Computed values

neutral N atom interacting with a neutral Cs atom in vacuum, lowest-energy electronic solution found, vs. two non-interacting atoms | scalar-relativistic LDA (remark: not checked against measurements) | interatomic potential energy U(r) at r = 1.1 Å 39.68 eV | interatomic potential energy U(r) at r = 1.2 Å 23.12 eV | interatomic potential energy U(r) at r = 1.3 Å 13.00 eV | interatomic potential energy U(r) at r = 1.4 Å 6.896 eV | interatomic potential energy U(r) at r = 1.5 Å 3.269 eV | interatomic potential energy U(r) at r = 1.6 Å 1.166 eV
a 5-layer stack of BN in Ab Ba Ac Ba Ab stacking, sites lettered from the bottom, anions in capitals | rev-vdW-DF2 with spin-orbit coupling (remark: not checked against measurements) | average electrostatic potential at the atoms of layer 2 relative to those of layer 1 (layers numbered from the bottom) 30.8 mV | average electrostatic potential at the atoms of layer 3 relative to those of layer 2 (layers numbered from the bottom) 134.0 mV | average electrostatic potential at the atoms of layer 4 relative to those of layer 3 (layers numbered from the bottom) -134.0 mV | average electrostatic potential at the atoms of layer 5 relative to those of layer 4 (layers numbered from the bottom) -30.8 mV
Ta(HBr)(NH2)Br2 adsorbed on N-terminated ε-TaN(10-11) | rev-vdW-DF2 (remark: some starts fell apart, so it may be short-lived) | net charge of the adsorbed species by Bader analysis -0.46 e | work function change upon adsorption at one adsorbate per 1.12 nm² -0.42 eV | highest harmonic wavenumber of the adsorbate 3415 cm-1
gas-phase reaction AlCl2(NHiPr) → AlHCl2 + HN=CMe2 | r2SCAN-D4//PBE0-D3(BJ) (remark: not checked against measurements) | 298 K reaction enthalpy 172.9 kJ/mol